Compound	Symmetry	Method	Atomic volume [Å³ per atom]
Pb2CdSe3	Immm	r²SCAN	27.3
Ru2TaVO8	Imm2	r²SCAN	10.5